DFT results

1. amorphous InGaZnO₄ (a-InGaZnO₄), O atom (bonded to 1 In and 2 Ga; 2.91 Å from the defect) at interstitial H (charge -1; as H on metal; nearest metals In at 1.8 Å, In at 2.0 Å, Ga at 3.0 Å, Ga at 3.0 Å and In at 3.1 Å): HSE06 on r²SCAN geometries (remark: such values missed their lab check; a learned potential made the glass; usually not the lowest form at this charge; includes a lasting rearrangement of the glass) ¹⁷O NMR quadrupolar coupling parameter C_Q 4.67 MHz